First-principles data

With r²SCAN, we obtain for the (210) surface of TaGe2 in Pnma (remark: perhaps lowered by a distortion) a surface energy of 1.47 J/m2.
With DD-r²SCANH with spin-orbit coupling, we obtain for rhombohedral ZnScGaO4 in R3m, rhombohedral a calculated band gap of 5.24 eV.
Calculations on tetragonal In4Sb3Se in I-42m, tetragonal with r²SCAN+rVV10 (remark: with most of the surface rearranged) yield an elongation of the equilibrium shape of 1.12, a flatness of the equilibrium shape of 1, a share of the equilibrium shape on its main form of face of 38 %, a mean surface energy of the equilibrium shape of 0.39 J/m², a formation energy of a 5 nm particle of -0.106 eV per atom and a sphericity of the equilibrium shape of 0.96.
Calculations on the (20-1) surface plane of monoclinic TiGeTe6 in C2/m, monoclinic with r²SCAN+rVV10 yield a surface energy of 0.19 J/m2.
With r²SCAN, we obtain for cubic Pb2Tb2O7 in Fd-3m, cubic (remark: 4f moments left out) a net magnetic moment of 0.00 μB/atom.
With HSE06, we obtain for Rb2SnO2 in P-1 a calculated band gap of 2.26 eV.
Calculations on rhombohedral TlYTe2 in R-3m, rhombohedral with r²SCAN+rVV10 yield a volume of 34.3 Å³/atom.
Calculations on the (100) surface plane of monoclinic MnFeSi2 in P2_1, monoclinic with RPBE yield an adsorption energy of N by RPBE of 0.12 eV.
With HSE06, we obtain for monoclinic CaNbO4 in P2_1/c, monoclinic a calculated least direct gap of 4.32 eV, a density of 4.44 g/cm³ and an energy above competing phases of 93 meV/atom.
Calculations on tetragonal Ba23Sr8AgO32 in P4/mmm, tetragonal with r²SCAN0 yield a volume of 19.9 Å³/atom.
Calculations on the (01-15) surface plane of rhombohedral CO2 (carbon dioxide) in R-3c, rhombohedral with r²SCAN+rVV10 yield a surface energy of 0.13 J/m2.
Calculations on orthorhombic Sr3Ag2In3 in Cmcm, orthorhombic with r²SCAN yield a net magnetic moment of 0.00 μB/atom.
With G0W0 from r²SCAN (with r²SCAN's spin-orbit coupling added), we obtain for orthorhombic KSrVO4 (potassium strontium vanadate) in P2_12_12_1, orthorhombic a calculated least direct gap by G0W0 with spin-orbit coupling of 6.61 eV and a calculated excess of the least direct gap over the band gap by G0W0 with spin-orbit coupling of 0.01 eV.
With r²SCAN, we obtain for the (0001) surface plane of trigonal PtAg2 in P-3m1, trigonal a work function of 4.70 eV.
With r²SCANh, we obtain for orthorhombic CuGeAsTe in Pca2_1, orthorhombic a volume of 24.1 Å³/atom.
Calculations on tetragonal UCo2Si2 in I4/mmm, tetragonal with r²SCAN yield a net magnetic moment of 0.07 μB/atom.